| Formula | Symmetry | Theory | Formation enthalpy [eV atom⁻¹] |
|---|---|---|---|
| Al2Ga3La2O12Y | No. 142 | r2SCAN meta-GGA | -3.1 |